Computed values

trigonal HfS₂ [P3̄m1, trigonal], in the HfSe₂ lattice by DFT-LDA => directional harmonic mean hole mass ⟨1/m_h*⟩⁻¹ 0.914 m_0